1. S₆SnTaTi [P3m1, No. 156], +0.5% uniaxial strain along [11-20]: HSE06+D3(BJ) DOS near EF (about ±0.2 eV) 0.228 states/eV per atom, ΔE vs. the undeformed cell 0.205 meV per atom, uniaxial stress (+ tensile, − compressive) 0.729 GPa